compound; space group; system; functional; remark; result
MnHfSb2; #164; -; HSE12; -; bulk modulus 65 GPa
Co2PtCu; #99; at the lattice parameters of Co2NiCu; LDA; -; "density of states within about 0.2 eV of the Fermi level 1.047 states/eV per atom; mean Fermi velocity 3.126 10⁵ m/s; spin polarisation near the Fermi level -25.01 %; largest spin moment on one atom 1.399 μB; orbital moment of the most magnetic element 0.046 μB"
InAl5AsSb5; #156; -; r2SCAN; -; formation energy -0.28 eV per atom
BeMg2SeTe2; #44; ε_biax = -2.4% in the (010) plane; r2SCAN; -; theoretical smallest direct gap 1.903 eV
ordered HfS1.5Te0.5; #12; uniaxial ε_[010] = +2%, ε_⊥ = 0; r2SCAN+D3(BJ); -; "mean distance to the nearest neighbour 2.587 Å; shortest distance from Hf to its first shell of neighbours 2.522 Å; longest distance from Hf to its first shell of neighbours 2.566 Å"
TaCo; Pm-3m; -1% biaxial strain in the (001) plane; r2SCAN+SOC; not the ground state; "density of states within about 0.2 eV of the Fermi level 0.319 states/eV per atom; largest spin moment on one atom 1.635 μB; largest orbital moment on one atom, in size 0.090 μB"
TlIBr6; #2; -; RS-DDH; -; theoretical band gap 2.89 eV
Sr6ZnGa; #65; -; optB86b-vdW; -; density of states within about 0.2 eV of the Fermi level 0.826 states/eV per atom
K2NbBr4I2; #139; -; r2SCAN; -; volume 35.3 Å³ per atom
C2ZnN2Se2; #12; under 0.5 GPa pressure; PET-OMAD-S+D3(BJ) (machine-learned potential); -; volume 16.9 Å³ per atom
CuAl8; #139; ε_biax = +2% in the (001) plane; HSE06; -; "density of states within about 0.2 eV of the Fermi level 0.300 states/eV per atom; mean in-plane stress, positive in tension 3.161 GPa"
Al3Si5N9O; #57; -; HSE06; -; formation energy -1.14 eV per atom
Nb2Rh2TlSb; I-42d; -; PET-OMAD-S (machine-learned potential); -; lowest optical phonon at the zone centre (negative if imaginary) 70.94 cm⁻¹
Si2H2Cl4; #14; under 2 GPa pressure; LDA; -; volume 18.2 Å³ per atom
V4CrMo; Cmmm; -; r2SCAN+rVV10; -; density of states within about 0.2 eV of the Fermi level 1.112 states/eV per atom
Y3ScO6; R3; +0.8% uniaxial strain along [0001]; r2SCAN+D3(BJ)-ATM; doubtful; electron effective mass 0.76 electron masses